DFT results

inward diffusion of H at the Mo(111) surface, 1.9 H atoms/nm², from its most stable site on the surface to that up to 2.15 Å deep, no tunneling | r2SCAN+rVV10 + harmonic transition-state theory on rescaled rev-vdW-DF2 geometries and vibrations (remark: the same calculation in rev-vdW-DF2 missed its lab check; run without spin, though it may be magnetic) | log₁₀ k (T = 200 °C, k in s⁻¹): -4.2 | log₁₀ k (T = 300 °C, k in s⁻¹): -1.2 | log₁₀ k (T = 400 °C, k in s⁻¹): 0.9
outward chlorine transport at the (100)-oriented copper surface, 1.7 Cl atoms/nm², from the most stable site 2.15–4.3 Å below the surface to the most stable surface site | rev-vdW-DF2 + harmonic transition-state theory (remark: not checked against measurements; metastable, as a structure with a displaced host atom lies over 1 eV lower; a lower route may have been missed; the saddle leads to a state with a displaced host atom) | log₁₀ k (T = 200 °C, k in s⁻¹): 11.9 | log₁₀ k (T = 300 °C, k in s⁻¹): 12.1 | log₁₀ k (T = 400 °C, k in s⁻¹): 12.2
outward hydrogen transport at the (100)-oriented tungsten surface, hydrogen at 1.2 atoms/nm², resurfacing from the most favorable site at most 2.15 Å deep to the most favorable surface site, quantum tunneling not included | rev-vdW-DF2 + harmonic transition-state theory (remark: this method missed its lab check; almost no barrier, so only a formal rate) | log₁₀ k (T = 200 °C, k in s⁻¹): 13.0 | log₁₀ k (T = 300 °C, k in s⁻¹): 13.1 | log₁₀ k (T = 400 °C, k in s⁻¹): 13.1
inward O diffusion step at the RuAl(110) surface terminated by Al and Ru, 10.5 oxygen adatoms per square nanometer (8 per cell), all left on the surface but the most weakly bound, which moves from its best buried site no deeper than 2.15 Å to its best site 2.15 to 4.3 Å deep | RPBE + harmonic transition-state theory on rescaled rev-vdW-DF2 geometries and vibrations (remark: not checked against measurements) | log₁₀ k (T = 200 °C, k in s⁻¹): -5.1 | log₁₀ k (T = 300 °C, k in s⁻¹): -1.9 | log₁₀ k (T = 400 °C, k in s⁻¹): 0.3
S in-diffusion at Si-terminated C54 TiSi2(111), a < b < c, areal density 1.5 S nm⁻², inward hop from the lowest-energy on-surface site to the lowest-energy site no deeper than 2.15 Å | rev-vdW-DF2 + harmonic transition-state theory (remark: not checked against measurements; the clean surface is partly reconstructed; the saddle leads to a state with a displaced host atom) | log₁₀ k (T = 200 °C, k in s⁻¹): -24.0 | log₁₀ k (T = 300 °C, k in s⁻¹): -17.6 | log₁₀ k (T = 400 °C, k in s⁻¹): -13.1
outward N diffusion at stepped Ru(10-15), subsurface (up to 2.15 Å deep) → surface, most stable site of each, for the weakest-bound N at 9.9 atoms/nm² (10/cell), others still adsorbed | rev-vdW-DF2 + harmonic transition-state theory (remark: not checked against measurements; rough, as the saddle is mainly a motion of other atoms; the saddle leads to a state with another adatom moved) | log₁₀ k (T = 200 °C, k in s⁻¹): -3.1 | log₁₀ k (T = 300 °C, k in s⁻¹): -0.3 | log₁₀ k (T = 400 °C, k in s⁻¹): 1.7